In experiments on BiNbO4 (phase not stated), the density is 7.297 g/cm³ (from XRD lattice parameters). Within r²SCAN, BiNbO4 [Pnc2, No. 30] is found to have a crystallographic density D_x of 7.38 g/cm3, a formation energy with respect to competing phases of 37 meV per atom and a cohesive energy of 5.61 eV per atom. Within r²SCAN, BeCLi2 [P4/nmm, No. 129] is found to have an E_f of 0.18 eV per atom.